compound	case	functional	remark	EB(Ge 3d5/2) (E_vac = 0, calibrated to one experimental line) [eV]	ΔEB(Ge 3d5/2) relative to the substrate line [eV]
H/Ge(110) (1 ML, one H on each top Ge)	surface Ge atom (bonded to 4 Ge; 2.0 Å below the surface's top heavy atom; one of 12 alike)	HSE06 ΔSCF on r2SCAN+rVV10 geometries	a 3p hole stands in for the 3d one	33.76	0.04